Simulation summary

At the DFT (r2SCAN) level, GaCoRuGe [F-43m] shows a density of states within about 0.4 eV of the Fermi level of 0.460 states/eV per atom. According to DFT-PBEsol, a substitutional Au impurity at the Pd site (6-fold site) in AlPdLu [P31m] (substitution level 1/9) has a density of states within about 0.4 eV of the Fermi level of 0.603 states/eV per atom. At the DFT-PBEsol level, a neutral Be vacancy defect (11-fold site) in Be4B [P4/nmm] (40-atom supercell) shows a density of states within about 0.4 eV of the Fermi level of 0.112 states/eV per atom. According to r²SCAN+SOC, neutral In on the Se site (3-fold site) in In5Se8 [I-4m2] (26-atom supercell) has a density of states within about 0.4 eV of the Fermi level of 0.176 states/eV per atom. At the HSE12 level, cubic PdSe2 shows a density of states within about 0.4 eV of the Fermi level of 0.413 states/eV per atom. At the DFT (r2SCAN) level, Sc2Pt5Ge [Pbam] shows a density of states within about 0.4 eV of the Fermi level of 0.549 states/eV per atom. At the hybrid DFT (HSE06) level, a substitutional Ag impurity at the Zn site in Zn2Sr [P6/mmm] (substitution level 1/24) shows a density of states within about 0.4 eV of the Fermi level of 0.601 states/eV per atom. At the DFT-PBEsol level, neutral Zr on the Ni site in CuNiZr4 [I422] (24-atom supercell) shows a density of states within about 0.4 eV of the Fermi level of 1.165 states/eV per atom.